First-principles data

Compound  Symmetry  Method  Shear modulus [GPa]  Elastic modulus (E) [GPa]  ν  Mass per unit volume [g/cm³]  K [GPa]  Universal elastic anisotropy (AU)  observed
NbVGeC  #164  r²SCAN  101  258  0.28  7.25  194  0.79  -
Ba₆Co₂₅S₂₇  #2  r²SCAN  31.5  77.9  0.24  4.98  49.5  0.16  -
Ba3NiTa2O9  P-3m1  r2SCAN+U  86.8  219  0.26  7.95  154  0.14  density 8.017 g/cm³ (1:2 ordered hexagonal perovskite, theoretical density from lattice parameters)
ScPt5Al2  I4/mmm  r²SCAN  88.9  234  0.31  14.8  210  0.34  -
Mn2NiCuSb2  R3m  r²SCAN  50.8  130  0.28  7.34  101  0.15  -
KAlH4  Pnma  r²SCAN  7.6  19.0  0.25  1.28  12.6  0.91  density 1.24 g/cm³
Cu₂MnGaTe₄  #121  r2SCAN+rVV10  14.7  40.5  0.38  5.84  54.3  0.86  -
Ba₂Fe₂Ti₄O₁₃  #12  r2SCAN+U  68.3  177  0.29  4.85  138  0.48  -